Simulation summary

Task: estimate the ωB97X-D3(BJ) result for the gas-phase ligand exchange CoCp(CO)2 + AlH3 → CoH(CO)2 + AlH2Cp.
Answer: new Co–H bond length in the first product 1.58 Å, Mayer's bond order for the new cobalt-hydrogen bond in the first-listed product 0.88, net atomic charge of Co in the first product by Hirshfeld partitioning 0.10 e, Al-C distance (new bond, second product) 2.23 Å, Mayer bond order of the second product's new aluminum–carbon bond 1.88 and Hirshfeld charge of the aluminum atom in the second product 0.40 e

Q: What does ωB97X-D3(BJ) give for gaseous CoH(CO)4⁻ (doublet, rearranged, anion of: tetracarbonylhydridocobalt)?
A: The distance between the cobalt and hydrogen atoms is 2.413 Å and the shortest Co–C interatomic distance is 1.776 Å.

Task: estimate the ωB97X-D3(BJ) result for the gas-phase ligand-exchange pathway from Co(acac)2 + AlH$_{3}$ to CoH(acac) + AlH$_{2}$(acac) (acac: acetylacetonate).
Answer: new Co–H bond length in the first product 1.58 Å, Mayer's bond order for the new cobalt-hydrogen bond in the first-listed product 0.98, net atomic charge of Co in the first product by Hirshfeld partitioning 0.37 e, Al-O distance (new bond, second product) 1.84 Å, Mayer bond order of the second product's new aluminum–oxygen bond 1.38 and Hirshfeld charge of the aluminum atom in the second product 0.41 e

Q: What does ωB97X-D3(BJ) give for the gas-phase ligand-exchange reaction Co(CH$_{2}$CHCH$_{2}$)(CO)$_{3}$ + Si$_{2}$H$_{6}$ → CoH(CO)$_{3}$ + CH$_{2}$CHCH$_{2}$SiH$_{2}$SiH$_{3}$?
A: The new Co–H bond length in the first product is 1.50 Å, the Mayer's bond order for the new cobalt-hydrogen bond in the first-listed product is 0.70, the net atomic charge of Co in the first product by Hirshfeld partitioning is -0.07 e, the Si-C distance (new bond, second product) is 1.89 Å, the Mayer bond order of the second product's new silicon–carbon bond is 1.04 and the Hirshfeld charge q(Si) at the reaction site of product 2 is 0.23 e.

Q: What does ωB97X-D3(BJ) give for gaseous CoHF⁻ (triplet, anion of: fluorohydridocobalt)?
A: The distance between the cobalt and hydrogen atoms is 1.588 Å, the distance between the cobalt and fluorine atoms is 1.854 Å and the F–Co–H interatomic angle is 180 degrees.

Task: estimate the ωB97X-D3(BJ) result for gaseous CoHF2⁻ (quartet, anion of: difluorohydridocobalt).
Answer: distance between the cobalt and hydrogen atoms 1.635 Å, Co(center)–F(ligand) distance 1.861 Å, angle F-Co-F 119 degrees, min ∠F-Co-H 120 degrees and θ$_{max}$(F–Co–H) 121 degrees

Q: What does ωB97X-D3(BJ) give for the gas-phase ligand exchange Co(CH2CHCH2)(CO)3 + BH3 → CoH(CO)3 + BH2CH2CHCH2?
A: The new Co–H bond length in the first product is 1.50 Å, the Mayer's bond order for the new cobalt-hydrogen bond in the first-listed product is 0.70, the net atomic charge of Co in the first product by Hirshfeld partitioning is -0.07 e, the B-C distance (new bond, second product) is 1.57 Å, the Mayer bond order of the second product's new boron–carbon bond is 1.07 and the Hirshfeld charge of the boron atom in the second product is 0.10 e.

Task: estimate the PBE0-D3(BJ) result for gaseous CoHI (remark: spin-orbit coupling is treated only roughly).
Answer: central-atom-to-ligand Co-H distance 1.560 Å, central-atom-to-ligand Co-I distance 2.475 Å, central Co atomic charge from intrinsic atomic orbitals 1.07 e and q$_{Bader}$(Co), central atom 0.93 e